Simulation summary

r2SCAN+rVV10 gives AuSc2F8 (C2/m, No. 12) a maximum magnetic moment on an individual atom of 0.59 Bohr magnetons, a magnetization of 0.00 T and an energy of the lowest non-ferromagnetic order relative to the ferromagnetic state of -3.7 meV per magnetic atom.